1. NaAlI4 (100) (I-4), 17.8 Å slab: DFT (r2SCAN) ionization energy 6.79 eV